Computed values

| formula | space group | case | method | remark | highest phonon wavenumber at q = 0 (without LO–TO splitting) [cm⁻¹] |
|---|---|---|---|---|---|
| magnesium diiodide | R-3m, #166 | +3% biaxial strain in the (0001) plane | PBEsol+D3(BJ) | without LO-TO splitting | 268 |